Computed values

RPBE//rev-vdW-DF2 run on reaction Rh(acac)(cod)* → Rh(acac)* + cod* on Rh(211) precovered with 7.3 CO per nm², 1.78 nm² cell, acac: acetylacetonate, cod: 1,5-cyclooctadiene (remark: the clean surface was searched harder than the layer; DFT didn't follow the whole path; it binds differently on the clean surface) finished: change in apparent activation energy relative to the clean surface, both measured from the gas phase = 5.53 eV
DD-PBE0 on HSE06 geometries run on alpha-quartz SiO₂, silicon-site zirconium next to potassium in an interstitial position, charge 0, spin 1/2, about C1 symmetry, nucleus: K with 8 O at 2.43 to 3.04 Å, part of the defect, 3.22 Å from the atom with the most spin (remark: this charge is never the stable one) finished: quadrupole coupling constant C_Q of ³⁹K = -5.07 MHz, spin-up minus spin-down electron count in the atom's Voronoi cell = 0.008 electrons
binary-encounter-Bethe (BEB) theory on G0W0 levels//ωB97X-D3(BJ) run on gaseous GeH2Br2, name: dibromogermane (remark: not checked against measurements) finished: k_ion (Maxwellian electrons, k_BT = 2 eV) = 3.6e-16 m³/s, k_ion (Maxwellian electrons, k_BT = 3 eV) = 3.2e-15 m³/s, k_ion (Maxwellian electrons, k_BT = 5 eV) = 2.1e-14 m³/s, k_ion (Maxwellian electrons, k_BT = 10 eV) = 1e-13 m³/s
RPBE//rev-vdW-DF2 run on F–H bond cleavage in adsorbed HF, leaving F* and H*, on CoSi₂(110) with mixed Co/Si termination (remark: not checked against measurements) finished: reaction energy with each species adsorbed separately = -1.02 eV
ωB97X-D3(BJ) run on gas-phase formation of GaH₃ and SiH₃CH₃ from GaH₂(CH₃) and SiH₄ via ligand exchange finished: entropy of activation at 298 K with respect to the free reactants (singlet channel, 1 bar standard state) = -152.4 J/(mol K), ΔE_ZPE (singlet TS minus separated reactants) = 13.0 kJ mol⁻¹
optB88-vdW on rev-vdW-DF2 geometries run on clean NiAl(110), ordered monolayer of the thiol C11H24OS (R-SH → RS* + ½ H2, R = 11-hydroxyundecyl), Γ = 3.46 molecules nm⁻², 2/cell (remark: not checked against measurements) finished: ΔE_rxn per molecule (vs uncoated surface + gas, negative if favourable) = -2.36 eV
r²SCAN on r²SCAN+rVV10 geometries run on bare θ-TaN(0001), ending in Ta, F atom (in F4Mo; bonded to Mo; one of 2 alike) of reacted MoF6 (split into F4Mo (on Ta) and 2 × F (on Ta)), coverage 1.12 per nm² (remark: the surface is metastable, as it has a lower form; other products may be lower) finished: ground-state Bader charge of F = -0.62 e, q_Bader(F) with the core hole (hole charge included) = 0.01 e, Bader electrons gained by the adsorbate upon core-hole creation (overestimates the charge transfer) = 0.78
LC-ωPBE-D3(BJ)/SMD//B3LYP-D4 run on aqueous-phase scission of the Si-N linkage of the cluster Si(OH)₂F-NHSiH₃ (model for Si3N4) by HO₂⁻, keeping the anion's O-O bond unbroken, with 3 extra explicit water molecules and 1 M etchant, via an associative route (remark: this method missed its lab check; ωB97M-V's Si-N barriers are far below those from measured etch rates) finished: overall free-energy barrier ΔG‡ (25 °C, largest climb from the reactants or any earlier minimum) = 44.6 kJ mol⁻¹, log10 of the Eyring rate constant per bond (s⁻¹) at 25 °C and 1 M etchant = 5.0
r²SCAN+rVV10 run on hydroxylated monoclinic ZrO₂(1̄11) slab carrying 4.5 bridging OH groups per square nanometer, band of the bend of OH bonded to two Zr (the higher in wavenumber of 2 such; one mode per cell) at the reacting site before the step O-H* + O-HfCl3* → (O)2HfCl2* + HCl (earlier: HfCl4 binds at O-H and loses Cl as HCl), cell area 1.3 nm² (remark: such values missed their lab check in r2SCAN+rVV10) finished: harmonic frequency = 797 cm⁻¹, harmonic frequency with H replaced by D = 598 cm⁻¹
RPBE on r²SCAN geometries run on ZrC (space group Fm3̄m), migration of the silicon interstitial (remark: not checked against measurements) finished: 3D migration barrier = 2.10 eV, solution energy at the highest saddle point, relative to bulk Si = 6.89 eV
HSE06 on r²SCAN geometries run on amorphous InGaZnO_x (In/Ga/Zn molar ratio 2/1/1), O atom (neighbours In at 2.07 Å (which has 4 O), In at 2.16 Å (5 O), In at 2.20 Å (5 O), In at 2.30 Å (4 O); 2.46 Å from the defect) at an O vacancy holding two H (charge 0; as two H on metals; the missing O was bonded to 3 In; nearest metals In at 1.9 Å, In at 2.1 Å, In at 2.3 Å, In at 3.1 Å and Ga at 3.4 Å) (remark: such values missed their lab check; a learned potential made the glass) finished: ¹⁷O quadrupole coupling constant (C_Q) = -1.89 MHz, EFG asymmetry parameter η = 0.78
r2SCAN run on Hf₀.₅Zr₀.₅O₂:Ca (Pca2₁, 6.25% cation-site substitution, 3.12% of O sites vacant for charge balance), coherent with the (001) plane of the polar phase at -2% biaxial strain, in its own most stable orientation, one SQS supercell (Hf₁₅Zr₁₅Ca₂O₆₂) (remark: not checked against measurements) finished: energy above the polar Pca2_1 film = -24.1 meV per formula unit
r2SCAN run on Pt₂Si (space group I4/mmm), freestanding nanowire (growth direction [110], diameter 0.8 nm), 18 atoms/cell, cell formula Pt₁₂Si₆, 300 K, I ∥ wire axis (remark: not checked against measurements) finished: ballistic conductance G with a rigid -0.2 eV shift of the Fermi level = 2.60 G₀, ballistic conductance G with a rigid -0.1 eV shift of the Fermi level = 1.21 G₀, ballistic conductance G with a rigid +0.1 eV shift of the Fermi level = 1.94 G₀, ballistic conductance G with a rigid +0.2 eV shift of the Fermi level = 2.27 G₀
r2SCAN run on zinc-blende GaSb (space group F-43m), Ga on Sb's site next to interstitial H, charge -1, Cs but nearly C3v symmetry, atom: the defect's H, with 2 Ga as neighbours finished: largest principal self-force constant with all other atoms frozen = 14.5 eV/Å², on-site force constant along the intermediate principal axis (all other atoms fixed) = 0.28 eV/Å², on-site IFC (softest axis, other atoms fixed) = 0.27 eV/Å², harmonic zero-point energy difference (H minus D) = 45 meV
r2SCAN run on diamond-cubic Ge (space group Fd-3m), Pd on Ge's site, net spin 0 μB at charge 0 and 1 μB at charge -1 (remark: the spin is unsure; the carrier changes its orbital on the way; other motions may carry the capture; such barriers missed their lab check, and real ones can be far lower) finished: Marcus barrier height for electron trapping at the defect with charge 0 = 0.02 eV
ωB97M-V/SMD//B3LYP-D4 with no outer waters run on [Cr(C₂H₈N₂)₂(H₂O)₂]³⁺(aq), octahedral, quartet, ligand bound by 4 amine N; ligand, in any protonation state: ethylenediamine finished: E_HOMO = -11.343 eV, E_LUMO (possibly a diffuse state) = 0.194 eV, solvation energy from a continuum solvent model = -1761.3 kJ mol⁻¹, total dipole moment (COM origin) = 4.33 D
optB86b-vdW on r²SCAN geometries run on TiC (space group Fm3̄m), vacancy-mediated rhodium diffusion, on the Ti sublattice, in a pair with one Ti vacancy (remark: the same calculation in r2SCAN missed its lab check; an upper bound; a lower path may be missing) finished: activation energy of diffusion at a fixed vacancy concentration = 4.30 eV
LC-ωPBE run on undercoordinated Ge atom (three bonds to Si, one dangling bond) near the boundary between SiO₂ and the (001) surface of relaxed Si₀.₇₅Ge₀.₂₅, 0.5 Å into the Si0.75Ge0.25 from interface 2, total charge 0, reaction: Ge• + HF → Ge-F + H (remark: one path at one site in one model; the released atom ends up bonded, not free; the products have a lower arrangement; not checked against measurements) finished: E_a,rev = 1.56 eV, reaction energy = -0.11 eV
HSE06 ΔSCF on r²SCAN+rVV10 geometries run on hydroxylated anatase TiO₂(001) surface (4.7 terminal OH/nm²), Si atom (in C7H18NSi, which has no bond to the surface; bonded to N and 3 C) of reacted trimethyl(pyrrolidino)silane (turned into C7H18NSi (with H from the slab, with no bond to the surface)), 0.78 nm⁻² coverage (remark: not checked against measurements; the real surface's full reconstruction is left out; other products may be lower) finished: core-level Si 2p3/2 binding-energy shift (relative to Si bonded to N and 3 C in gaseous SiMe3(NC4H8)) = 1.65 eV
PBE0-D3(BJ) on r²SCAN+rVV10 geometries run on BPSG with an atomic ratio B:P:Si = 3:2:14 (modeled as Si₂₈B₆P₄O₇₅), reaction B-O + H2S → B-SH + H-O of one molecule with one B-O bond, lowest-lying among such bonds considered (remark: the same calculation in r2SCAN+rVV10 missed its lab check on reaction energies; the glass is a bond-switching model) finished: reaction energy relative to the gas-phase molecule and the pristine glass (negative = exothermic) = -0.13 eV
r²SCAN+rVV10//rev-vdW-DF2 run on the reaction Ta((CH3)3CN)* → Ta* + (CH3)3CN* on Al-terminated Al3Ta(110) precovered with 17.2 Al per nm², 1.4 nm² cell (remark: the same calculation in rev-vdW-DF2 missed its lab check on clean surfaces' barriers; the surface itself rearranges; an adsorbed state may be short-lived; the barrier may be far too high, as the path may not begin at the reactant's lowest pose; a lower path, on which other bonds change too, may exist; only an estimate, as no saddle converged) finished: reverse activation barrier from the separately adsorbed products = 2.14 eV
harmonic transition-state theory on r²SCAN+rVV10//rev-vdW-DF2 run on reaction H2O2* → 2 OH* on Ir(111) precovered with 2.5 Me-amd per nm², 1.61 nm² cell, Me-amd: N,N'-dimethylacetamidinate (remark: the same calculation in rev-vdW-DF2 missed its lab check on clean surfaces' barriers; any barrier to entering the layer is left out) finished: log10 of the reactive uptake coefficient at 300 °C, excluding site blocking by the layer = 0.0
r2SCAN run on a-In-Zn-O (cation ratio In:Zn = 5:1), In atom (bonded to 5 O; 3.87 Å from the defect) at an O vacancy holding one H (charge +1; as H on metal; the missing O was bonded to 3 In; nearest metals In at 2.0 Å, In at 2.3 Å, In at 2.3 Å, Zn at 3.0 Å and In at 3.4 Å) (remark: such values missed their lab check, which had only other elements; a learned potential made the glass) finished: QCC C_Q for In-115 = 169 MHz, EFG asymmetry parameter η = 0.23
r²SCAN + harmonic transition-state theory run on (001) silicon with a SiO₂ overlayer, Si dangling bond (backed by three Si, a centre of the Pb family) near the interface, 0.9 Å into the Si from interface 1, total charge 0, reaction: Si-H + H′2 → Si-H′ + HH′ (remark: one path at one site in one model; only H's modes are counted; no tunnelling; the same calculation in HSE06 missed its lab check) finished: H/D KIE for the forward step at 125 °C = 2.3, H/D KIE for the forward step at 400 °C = 2.2, factor by which the reverse reaction is faster with hydrogen than with deuterium at 125 °C = 2.5, factor by which the reverse reaction is faster with hydrogen than with deuterium at 400 °C = 2.2
r²SCAN+rVV10//rev-vdW-DF2 run on C₆H₆ adsorbed on Ru/Si-terminated CsCl-type RuSi(110) precovered with 14.4 Si per nm², surface cell area 0.97 nm² (remark: the same calculation in rev-vdW-DF2 missed its lab check on clean surfaces) finished: ΔE_ads (negative for stable adsorption) = -0.53 eV
r²SCAN+rVV10 on rev-vdW-DF2 geometries run on clean RuO₂(110), ordered monolayer of the sulfonic acid C8H18O3S (R-SO3H → RSO3* + H*, R = octyl, H* on a surface anion) (remark: not checked against measurements; r2SCAN+rVV10's magnetism here may be an artefact; a small difference, which magnifies errors; at one density or more, not every molecule is bonded to the surface; at one density or more, protons moved, so the layer isn't quite the equation's product; at one density or more, without spin, though the layer may be magnetic) finished: reaction energy ΔE_r per molecule inserted into the monolayer (from 3.40 to 5.10 molecules/nm², negative if downhill) = -1.5 eV
HISS run on P_Si + H near the 4H-SiC/SiO₂ interface (polar faces), in the 4H-SiC, 3.2 Å away from interface 1 with SiO₂, Si face (0001) (remark: one site in one model; not checked against measurements) finished: hydrogen binding energy (positive when bound, relative to the free atom) for a charge-conserving reaction at q = +1 = -0.06 eV, hydrogen binding energy (positive when bound, relative to the free atom) for a charge-conserving reaction at q = 0 = 2.15 eV, energy released on binding a free H atom with the Fermi level in the middle of the 4H-SiC band gap = 0.09 eV, binding energy relative to an isolated H atom with the Fermi level at the conduction band minimum of 4H-SiC (positive = bound) = 1.93 eV
DD-PBE0 on HSE06 geometries run on bixbyite In₂O₃, indium-site mercury, charge 0, spin 1/2, on the In site with 6 O at a mean 2.19 Å, about C2 symmetry, nucleus: In with 6 O at 2.16 to 2.19 Å, 2.19 Å from the atom with the most spin, mean of 2 alike (remark: the isotropic part lacks core polarization) finished: isotropic hyperfine coupling constant a_iso for ¹¹⁵In = -41.3 MHz, axial component of the ¹¹⁵In hyperfine tensor, (A∥ − a_iso)/2 = 1.49 MHz
a mean-field microkinetic model on r²SCAN+rVV10//rev-vdW-DF2 (worse than guessing on published processes) run on thermal TiSi₂ ALD with Ti(C₆H₆)₂ in the first half-cycle and Si₂H₆ in the second, on the Si termination of C49-TiSi₂(021) (a < c < b), doses: 10 Pa for 2 s then 100 Pa for 10 s, with 5 s purges (remark: this model missed its lab check; growth from the precursor alone may be false; the model has no sink for the precursor's carbon, so any that stays limits growth; no growth of TiSi2, with solid SiC favoured; that may be false, as this functional puts deposition too far uphill; not yet steady) finished: net Si GPC at 400 °C = 0.00 atoms/nm², net Ti GPC at 400 °C = 0.00 atoms/nm²
r2SCAN run on amorphous In-Zn oxide (In:Zn = 1:2), O atom (bonded to 1 In and 2 Zn; to 2 In and 2 Zn without the defect; 1.89 Å from the defect) at interstitial H (charge +1; as a hydroxyl; nearest metals Zn at 2.4 Å, Zn at 2.5 Å, Zn at 2.6 Å, In at 2.7 Å and Zn at 3.0 Å) (remark: not checked against measurements; a learned potential made the glass; without the cell's charged background, about 0.2 eV higher per unit of positive charge; with the core hole its sign may differ) finished: initial-state contribution to the O 1s binding energy shift from the average over O atoms in the defect-free film = -0.20 eV, O 1s binding energy shift in the initial-state approximation, relative to the same atom without the defect = -0.31 eV
ωB97X-D3(BJ) run on gas-phase abstraction Pt(MeCp)(CH3)3 + F → Pt(MeCp)(CH2)(CH3)2 + HF finished: Hirshfeld stockholder charge on the first product's platinum atom = 0.49 e, distance between the newly bonded F and H atoms in the second product = 0.93 Å, BO_Mayer(F–H) of the new bond in product 2 = 0.97, Hirshfeld atomic charge of F in the second reaction product = -0.22 e
LC-ωPBE-D3(BJ)/SMD//B3LYP-D4 with no outer waters and a literature proton hydration energy run on electrode reaction [Cu(HO₂)(H₂O₂)(O₂)(H₂O)](aq) + e⁻ → [Cu(HO₂)₃(H₂O)]⁻(aq), ligand, in any protonation state: peroxide (remark: the same calculation in ωB97M-V/SMD missed its lab check; the method's mean absolute error on like measurements is 0.44 V; a ligand is largely a radical, so the oxidation state is only formal) finished: standard electrode potential vs SHE = 0.37 V